{"formula": "bare TiN(100) surface", "case": "reaction [C2H5S]* + MoCl5 → Cl* + [C2H5S]MoCl4* at a full inhibitor layer of diethyl disulfide (bound by Et2S2 → 2 C2H5S*; 2.8 per nm²), less one molecule per cell,, in-plane cell area 1.78 nm², pressure of the gas 10 Pa", "xc": "transition-state theory on r²SCAN+rVV10", "remark": "not checked against measurements; from a constrained structure, not a true saddle; with estimated vibrations", "log10 of the reaction probability per surface collision at 400 °C": 0.0}